Task: estimate the TASK on r²SCAN geometries result for InGaZnO4 (R3m) with Ti on 4% of the Zn sites (4.9×10²⁰ cm⁻³) (crystal with Ga and Zn in separate layers, periodic array of neutral dopants, at the undoped r2SCAN lattice, no spin-orbit coupling) (remark: the same calculation in HSE06 missed its lab check).
Answer: calculated change in the band gap on doping (between the host-like band edges) -0.020 eV

Q: What does DFT-LDA give for strontium- and hafnium-codoped wurtzite AlN, with 8.33% and 8.33% of cation sites occupied, respectively (no applied stress, one quasirandom Al40Sr4Hf4N48 supercell, single-domain homogeneous reversal by way of the h-BN-type structure) (remark: not checked against measurements)?
A: The switching barrier is 217.2 meV per formula unit, the energy of the reversed state relative to the start, with the dopants left in place is 24.4 meV per formula unit and the spontaneous polarization (half the charge switched along c) is 124.3 μC/cm².

Q: What does harmonic transition-state theory on r²SCAN+rVV10//rev-vdW-DF2 give for the dissociation step *CCCHCHCC → *CHCHCC + *C2 on the (0001) facet of Ti5Si3 terminated by both Si and Ti (remark: the same calculation in rev-vdW-DF2 missed its lab check on barriers; run without spin, with rev-vdW-DF2's change with spin added; the program warned about an electronic state)?
A: The log10 of the forward rate constant in s⁻¹ (200 °C) is 1.1, the log10 of the forward rate constant in s⁻¹ (300 °C) is 3.2 and the log10 of the forward rate constant in s⁻¹ (400 °C) is 4.7.

Q: What does r2SCAN meta-GGA give for calcium- and tin-codoped wurtzite GaN, with 25% and 25% of cation sites occupied, respectively (zero stress, single Ga24Ca12Sn12N48 SQS, lowest-energy unconstrained switching path found, 48 f.u. reversed) (remark: not checked against measurements)?
A: The switching barrier is 64.3 meV per formula unit.

Task: estimate the HISS result for C_O-H complex near the a-Al2O3/a-InGaZn4O7 interface (z = 0.3 Å into amorphous Al2O3, with z = 0 at interface 1) (remark: one site in one model; includes a wider rearrangement of the stack; its depth differs with its charge; the passivant doesn't stay bonded at the defect; an unsure charge correction; not checked against measurements).
Answer: binding energy (positive if bound) relative to a free H atom (charge +6 before and after) 2.20 eV

Task: estimate the r²SCAN+rVV10 result for V_O near the HfSiO4/Si(001) interface (0.9 Å into the amorphous HfSiO4 from interface 1, the upper (001) face of Si against HfSiO4, total charge 0, reaction: Si-Si + H2 → Si-H + H-Si) (remark: one path at one site in one model; not checked against measurements).
Answer: energy of the initial state relative to the neutral site alone and H2 in the gas 0.12 eV, energy of the transition state relative to the neutral site alone and H2 in the gas 1.56 eV and energy of the final state relative to the neutral site alone and H2 in the gas -0.41 eV

Task: estimate the HSE06-D3//r²SCAN+rVV10 result for the HCOOH/m-ZrO2(-111) adsorption system, fluorinated surface with 18.0 fluorine atoms/nm² (intact molecule, surface coverage 0.75 nm^-2) (remark: not checked against measurements; the surface is metastable, as it has a lower form; a bond of the surface opens).
Answer: adsorption energy (negative if bound) -1.23 eV

Q: What does r²SCAN+rVV10 give for SiH2I2 on 1 ML H-capped Si(110) (one H atop each top Si) (intact molecule, surface coverage 0.80 nm^-2)?
A: The shortest nonbonded distance from adsorbate I to surface H is 3.42 Å, the largest change in I-Si bond length on adsorption is 0.003 Å and the largest change in Si-H bond length on adsorption is 0.002 Å.

Q: What does rev-vdW-DF2 give for the band of the rock of CH3 bonded to Si (mixed with the antisymmetric Si-C stretch of CH3 bonded to Si; Si-C stretch of CH3 bonded to Si; the 3rd highest in wavenumber of 3 such; 2 modes per cell) at the reacting site after the step O-H* + SiMe3(NMe2) → O-SiMe3* + HNMe2 on 4H-SiC(0001), with one OH on each top Si atom (1.0 nm² cell) (remark: an idealized termination; the product may have lower forms)?
A: The harmonic wavenumber (intensity-weighted mean) is 655 cm-1.

Q: What does RPBE on rescaled r²SCAN geometries give for one B atom captured by the N monovacancy in V2N in P-31m (minimum-energy N site, B bound to 6 V, vacancy formation energy included, B source α-rhombohedral B, removed N relative to the element) (remark: not checked against measurements)?
A: The solution energy (without zero-point energy) is 1.62 eV.

Q: What does r²SCAN+rVV10 give for one N2 molecule in Hf2Si2O5N2 with an amorphous structure (at one cell's bottleneck, in a ring of 4 Hf, 2 Si, 1 N and 5 O atoms, centred 1.08 Å from the nearest atom of the undisturbed glass, closest contact N to O 2.35 Å, at the transition state) (remark: a learned potential made the glass; bonds of the glass change; for the intact gas, which may also react with the glass; the barrier is only a lower bound for its path)?
A: The Bader charge of the molecule is -0.17 e, the bond length in the molecule is 1.127 Å, the largest displacement of an atom of the glass is 1.66 Å and the strain energy of the glass is 3.14 eV.

Q: What does r²SCAN on r²SCAN+rVV10 geometries give for a surface As atom (bonded to 3 Ga, and to Cl of the adsorbate; 0.4 Å below the adsorbate-free surface's top heavy atom) beside reacted Cl2 (split into Cl (on As) and Cl (on Ga)) on bare GaAs (110) substrate (adsorption density 0.74 nm⁻²) (remark: other products may be lower)?
A: The Bader charge of As (ground state) is -0.09 e and the Bader charge of As (with the core hole, counting its charge) is -0.19 e.

Task: estimate the r2SCAN meta-GGA result for a free-standing 0.63 nm diameter [110] nanowire of Ru2Al3 in I4/mmm (10 atoms per repeat, as Al6Ru4, 300 K, current along the wire) (remark: not checked against measurements; magnetic here, unlike the bulk, perhaps spuriously).
Answer: ballistic conductance (Fermi level shifted by -0.2 eV) 4.62 G₀, ballistic conductance (Fermi level shifted by -0.1 eV) 3.87 G₀, ballistic conductance (Fermi level shifted by +0.1 eV) 4.03 G₀ and ballistic conductance (Fermi level shifted by +0.2 eV) 5.01 G₀

Q: What does r²SCAN+rVV10 give for a C dangling bond (backed by three Si) near the interface of SiO2 on the polar faces of 4H-SiC (model 3) (0.7 Å into the 4H-SiC from interface 2, the C face, (000-1), of 4H-SiC against SiO2, total charge 0, reaction: C• + H2 → C-H + H) (remark: one path at one site in one model; the same calculation in HSE06 missed its lab check)?
A: The forward barrier is 0.30 eV, the reverse barrier is 0.16 eV and the reaction energy (final less initial state) is 0.13 eV.

Task: estimate the HSE06 hybrid DFT result for Br_O in B-Nb2O5 (4e Wyckoff site, 2 Nb neighbours, mean distance 1.93 Å) (remark: an unsure finite-size correction; the host's gap is unsure; this method missed its lab check).
Answer: transition level above valence band (+7/+1) 1.28 eV and transition level below conduction band (+7/+1) 2.80 eV

Q: What does PBEsol on rescaled r²SCAN geometries give for one C atom captured by the Ti monovacancy in TiB2 in P6/mmm (C with 3 NN B, host B off-site, incl. E_f(V_Ti), relative to diamond and pure Ti) (remark: not checked against measurements)?
A: The solution energy (without zero-point energy) is 7.70 eV.

Q: What does transition-state theory on r²SCAN+rVV10 give for Ta/W(110), single adatom at a close-packed step (remark: this method missed its lab check on barriers; the slab's magnetism may be an artefact; the prefactor is assumed, and may be tenfold off)?
A: The rate per path of descending the step by exchange (25 °C) is 1.8e-12 s⁻¹, the rate per path of descending the step by exchange (100 °C) is 1.1e-07 s⁻¹, the rate per path of descending the step by exchange (250 °C) is 0.034 s⁻¹ and the rate per path of descending the step by exchange (400 °C) is 37 s⁻¹.

Task: estimate the DFT (PBEsol) result for V migration by the vacancy mechanism in Nb in Im-3m (path: the lowest for long-range travel, on Nb's site, paired with a vacancy of Nb) (remark: this method makes the host too soft in shear; an unconfirmed saddle; this method missed its lab check).
Answer: migration barrier at a hydrostatic volume change of -1.5% 0.898 eV, migration barrier at a hydrostatic volume change of +1.5% 0.855 eV, migration barrier at -2% biaxial strain in the (110) plane in the most favourable orientation 0.817 eV, migration barrier at +2% biaxial strain in the (110) plane in the most favourable orientation 0.816 eV, migration barrier at -1% strain under uniaxial stress along [100] in the most favourable orientation 0.877 eV and migration barrier at +1% strain under uniaxial stress along [100] in the most favourable orientation 0.874 eV

Q: What does r2SCAN meta-GGA give for an N dangling-bond site backed by two Si with F added, close to the Si3N4/polar-GaN interfaces (2.5 Å deep in a-Si3N4 on N-face GaN (000-1), interface 2) (remark: one site in one model; the site was built around H, so may be tight; a lower structure may be missing; the passivant doesn't stay bonded at the defect; the defect moves or rebonds away from this site; not checked against measurements)?
A: The passivation reaction energy (negative if exothermic) exchanging atoms with F2 molecules (Fermi level at mid-gap of GaN) is -4.87 eV and the passivation reaction energy (negative if exothermic) from HF, releasing 1/2 H2 (Fermi level at mid-gap of GaN) is -2.05 eV.

Q: What does r²SCAN+rVV10 give for the reaction O-InMe2* + OH → O-InMe(OH)* + Me (ligand's substitution by a radical; following O-H* + InMe3 → O-InMe2* + CH4; the grafted In is bonded to one O and one OH of the surface) on (101)-oriented alpha-cristobalite SiO2 with a silanol number of 4.9 OH/nm2 (all single silanols) (in-plane supercell area of 1.63 nm²) (remark: not checked against measurements)?
A: The reaction energy (from the separated reactants to the separated products) is -1.37 eV, the reaction energy (from the separated reactants to the separated products, at the best site found) is -1.53 eV, the reaction energy (from the separated reactants to the adsorbed products, before desorption) is -1.67 eV and the desorption energy of the gaseous product is 0.31 eV.

Q: What does r2SCAN meta-GGA give for 4H-SiC (space group P6₃mc) with 1.56% of the C atoms replaced by O (7.6×10²⁰ cm⁻³) (neutral dopant in a periodic supercell, quasi-cubic site with 4 Si neighbors, undoped r2SCAN lattice parameters, C_s site symmetry, without SOC) (remark: not checked against measurements; another form is close in energy, and other methods may prefer it)?
A: The calculated mean energy of the impurity band in the gap (above the valence band edge) is 1.03 eV, the calculated bottom of the impurity band in the gap (above the valence band edge) is 0.86 eV, the calculated top of the impurity band in the gap (above the valence band edge) is 1.11 eV, the filling of the impurity band in the gap is 100 %, the share on O of the impurity band in the gap is 18 % and the share on O's neighbors of the impurity band in the gap is 37 %.

Task: estimate the HSE06 hybrid DFT result for interstitial oxygen near the interface between amorphous Al2O3 and the underlying amorphous SiO2 (within the a-SiO2 film, 0.7 Å away from interface no. 2, (1 Al, 1 Si)-coordinated at net charge +1, (1 Al, 1 Si)-coordinated at net charge -2) (remark: one site in one model; the defect moves or rebonds away from this site; this method missed its lab check).
Answer: transition level above valence band of amorphous Al2O3 (+1/0) 0.30 eV, transition level below conduction band of amorphous Al2O3 (+1/0) 5.13 eV, transition level above valence band of amorphous SiO2 (+1/0) 0.79 eV and transition level below conduction band of amorphous SiO2 (+1/0) 6.68 eV

Q: What does rev-vdW-DF2 give for SiH2CH3* → CH3* + SiH2* on the Ni/Si-terminated NiSi(010) surface (b < a < c) (remark: this method missed its lab check; a bond is so stretched that an adsorbate may be little more than its pieces)?
A: The activation barrier from the adsorbed reactant is 0.82 eV.

Task: estimate the binary-encounter-Bethe (BEB) theory on G0W0 levels//ωB97X-D3(BJ) result for gaseous WOCl (name: chlorooxotungsten) (remark: not checked against measurements).
Answer: total electron-impact ionization cross section at 10 eV 0.115 Å², total electron-impact ionization cross section at 12 eV 0.539 Å², total electron-impact ionization cross section at 15 eV 1.89 Å², total electron-impact ionization cross section at 20 eV 4.31 Å², total electron-impact ionization cross section at 30 eV 7.30 Å² and total electron-impact ionization cross section at 50 eV 9.61 Å²